We ran r2SCAN meta-GGA on a neutral V_Nb center in Ti₂NbPd intermetallic [P4/mmm] (32-atom supercell, referenced to the pure elements) and found that its E_f is 2.69 eV.
We ran r2SCAN meta-GGA on a (112̄0) slab of LiAuH₂ (lithium gold hydride) [R3̄m] (film thickness 11.0 Å) and found that its ionization energy is 4.90 eV.